Simulation summary

formula; space group; case; theory; result
Al2LuO6Y; #155; -; HSE06@PBE; theoretical bandgap 7.1 eV
spinel Lu2MnS4; -; +1.5% uniaxial strain along [110], other dimensions held; DFT (PBEsol); "maximum atom-resolved spin moment 4.238 μ_B; E_strained − E_unstrained 1.576 meV atom⁻¹; uniaxial stress (tension positive) 1.629 GPa"
AuO6PSn2; #25; -; PBE0@PBE; theoretical Eg (direct) 2.307 eV
Li2MgSb; #123; -; PET-OMAD-S (machine-learned potential); B0 34 GPa
Ba2O5Sb2; #14; +2% biaxial strain in the (001) plane; CHGNet 0.3.0 (machine-learned potential); "E_strained − E_unstrained 3.320 meV atom⁻¹; half-trace of the in-plane stress tensor (compression negative) 1.314 GPa"
CHf2N4Nb3; #8; -; PET-MAD-S 1.6 (machine-learned potential); B0 241 GPa
O2Si; #141; -; MACE-MPA-0 (machine-learned potential); total-energy difference E − E_P6222 253.3 meV atom⁻¹
MgO5Sn2; #63; -; DFT (PBE); "theoretical density 5.251 g/cm3; mean nearest-neighbour distance 2.041 Å; lattice constant a 3.994 Å; b-axis length 10.48 Å; c lattice constant 10.33 Å; Sn-site bond length averaged over the 6 nearest neighbours 2.108 Å"